First-principles data

optB88-vdW//rev-vdW-DF2 gives the reaction RhCl(CO)2* + BH2* → Rh(CO)2* + BH2Cl* on Rh(111) (remark: the same calculation in rev-vdW-DF2 missed its lab check) a transition-state energy relative to the separately adsorbed reactants of 0.65 eV.
r²SCAN+rVV10//rev-vdW-DF2 predicts that Rh2Si(111) surface (Pnma, No. 62) (outer planes as cut: Rh/Si/Si/Rh at depths of 0.0/0.6/0.8/0.9 Å, axes: 5.5 × 3.9 × 7.4 Å) (remark: not checked against measurements) has a γ_surf (at mid-range chemical potentials) of 2.41 J/m2.
optB88-vdW//rev-vdW-DF2 predicts that BH(a) → B(a) + H(a) on the Mo(110) surface predosed with chlorine to a coverage of 8.9 atoms/nm² (1.12 nm² of surface per periodic cell) (remark: the same calculation in rev-vdW-DF2 missed its lab check on clean surfaces' barriers; the barrier may be too high, as the path starts above the reactants' lowest state; the layer rearranges into a higher form than its reference, and a lower one may exist) has an activation energy from the adsorbed reactant of 1.11 eV and an ETS(covered) − ETS(clean), both relative to the gas phase of 1.33 eV.
r2SCAN meta-GGA predicts that Hf0.5Zr0.5O2:Ge (9.38 cat%) in the monoclinic P21/c phase (fully relaxed, single Zr15Hf14Ge3O64 SQS) (remark: not checked against measurements) has a mean optical dielectric constant of 4.65.
r²SCAN+rVV10 predicts that a free-standing (001) film of 12 cation layers cut from polar orthorhombic (Pca21) ZrO2 (polar axis c, with 1 × (OH⁻ added on the positive face and H⁺ added on the negative face) per 27 Å² cell) (remark: not checked against measurements; sensitive to the arrangement of H; the k-mesh can miss a band edge) has a bulk-based EA of the positively polarized surface of 2.52 eV and an electron affinity E_vac − EC (bulk EC, surface with negative bound polarization charge) of 2.16 eV.
harmonic transition-state theory on rev-vdW-DF2 gives the reaction Si2H6* → SiH3SiH2* + H* on Si-terminated CoSi2(111) precovered with 6.3 CH2CHCH2 per nm² (1.12 nm² of surface per periodic cell) (remark: this method missed its lab check on clean surfaces' barriers; the surface itself rearranges; the search may have missed a lower arrangement of the layer; the barrier may be too low, as DFT didn't follow the whole path; a lower path may have been missed) a log10 k_fwd (s⁻¹) at 200 °C of -10.7, a log10 k_fwd (s⁻¹) at 300 °C of -6.9, a log10 k_fwd (s⁻¹) at 400 °C of -4.3 and a log₁₀ of the reaction probability per gas-surface collision at 300 °C, without blocking by the layer of -18.8.
a collision-limit estimate on PBE0-D3(BJ) predicts that the gas-phase reaction TaCl3(OH)2 → TaCl3(OH) + OH (remark: not checked against measurements) has a log10 of an upper bound on the high-pressure rate constant in s⁻¹ at 200 °C of -28.3, a log10 of an upper bound on the high-pressure rate constant in s⁻¹ at 300 °C of -20.2 and a log10 of an upper bound on the high-pressure rate constant in s⁻¹ at 400 °C of -14.5.
r2SCAN meta-GGA gives wurtzite GaN with 4.17% Zn and 4.17% Si on the cation sublattice (fully relaxed, single Ga44Zn2Si2N48 SQS) (remark: the same calculation in r2SCAN+rVV10 missed its lab check) a high-frequency relative permittivity ε∞ perpendicular to c of 5.34 and an electronic dielectric constant along [0001] of 5.51.
HSE06 on r²SCAN geometries (VASP) predicts that interstitial H at the antiphase boundary on (110) in GaAs (F-43m) (after sliding sideways from the ideal structure, charge +1) (remark: not checked against measurements) has a minimum segregation energy over the fault sites (E_seg < 0 when bound) of -0.784 eV.
PBEsol (partly with r²SCAN force constants) + T-matrix and Boltzmann transport predicts that Au on Si's site in 3C-SiC (F-43m) (neutral, 3 unpaired electrons, 1e20 defects/cm³) (remark: the same calculation in r2SCAN missed its lab check; leaves out scattering by the defect's spin or reorientation; from a small supercell, whose images affect the defect strongly) has an average inverse phonon lifetime due to defects at 2 THz of 11 ns⁻¹, an average inverse phonon lifetime due to defects at 3 THz of 1100 ns⁻¹, an average inverse phonon lifetime due to defects at 4 THz of 68 ns⁻¹, an average inverse phonon lifetime due to defects at 6 THz of 39 ns⁻¹, an average inverse phonon lifetime due to defects at 8 THz of 80 ns⁻¹ and an average inverse phonon lifetime due to defects at 12 THz of 110 ns⁻¹.
HSE06+rVV10 on r²SCAN+rVV10 geometries predicts that one Li atom on free-standing monolayer 1T-HfS2 with one S vacancy in the upper face (remark: not checked against measurements; a trap on the path costs more to leave) has an Ea for penetration of the sheet from above, from the landing site of 2.27 eV and a penetration barrier from below, relative to the landing site of 2.17 eV.
r²SCAN+rVV10 gives antipolar orthorhombic (Pbca) HfO2 with Bi on 6.25% of the cation sites and compensating vacancies on 1.56% of the O sites (stress-free, one quasi-random Hf30Bi2O63 cell) a volume per cation of 33.38 Å³.